We ran HSE on Mo₂AgScO₈ (P3̄m1, trigonal) and found that its calculated smallest direct gap is 4.816 eV.
When GeH3Cl (Cmc21) (at 2 GPa) is calculated with DD-r²SCANH, the calculated smallest direct gap is 7.564 eV.
When Au₂Ti (I4/mmm, tetragonal) (shear strain of +3.6% between the [100] and [001] directions) is calculated with DFT-LDA, the net moment is 0.0 μB/atom.
We ran PET-MAD-S 1.6 (machine-learned potential) on VSc₃C₂P₂ (P3̄m1, trigonal) and found that its shear modulus (Hill average) is 83.40 GPa, its Young's modulus (Hill average) is 208.8 GPa, its elastic constant C11 is 213.1 GPa, its elastic constant C12 is 94.31 GPa, its elastic constant C13 is 92.89 GPa and its elastic constant C33 is 286.2 GPa.